Simulation summary

formula, system, method, remark, result
amorphous SiO2 with 4.1 F per nm², "etch step (*O)2SiF2 + H(g) → (*O)SiHF2 + *O• (H• breaking the Si-O back bond, from the Si side), at a site with one Si that starts bonded to F at 1.56, F at 1.58, O at 1.60 and O at 1.61 Å, whose 1.60 Å bond breaks, 1.45 nm² cell", transition-state theory on HSE06-D3(BJ)//r2SCAN+rVV10 with a ωB97M-V cluster correction, "r2SCAN+rVV10 missed its lab check on barriers; a lower path may exist; one patch of a glass that a learned potential made; one site of one small amorphous model; semilocal DFT tends to lower or remove radicals' barriers; the surface is metastable, as it has a lower form", "log10 of the rate of crossing the barrier in s⁻¹ (from the gas at 1 Torr, per free site, 25 °C) -41.3; log10 of the rate of crossing the barrier in s⁻¹ (from the gas at 1 Torr, per free site, 250 °C) -21.2; log10 of the rate of crossing the barrier in s⁻¹ (from the gas at 1 Torr, per free site, 600 °C) -10.6"
otherwise H-passivated Si(110) surface, "reaction SnH4(g) → SnH3* + H* (dissociative adsorption) at two bonded surface atoms (bare Si and bare Si), 1.25 nm² cell", transition-state theory on HSE06-D3(BJ)//r2SCAN+rVV10 with a CCSD(T) cluster correction, r2SCAN+rVV10 missed its lab check on barriers, "log10 of the rate of crossing the barrier in s⁻¹ (from the gas at 1 Torr, per free site, 600 °C) 4.3; log10 of the rate of crossing the barrier in s⁻¹ (from the gas at 1 Torr, per free site, 800 °C) 4.0; log10 of the rate of crossing the barrier in s⁻¹ (from the gas at 1 Torr, per free site, 1000 °C) 3.8; log10 of the rate constant of crossing the barrier in s⁻¹ (from the adsorbed state, 400 °C) 11.2; log10 of the rate constant of crossing the barrier in s⁻¹ (from the adsorbed state, 600 °C) 11.4; log10 of the rate constant of crossing the barrier in s⁻¹ (from the adsorbed state, 800 °C) 11.5"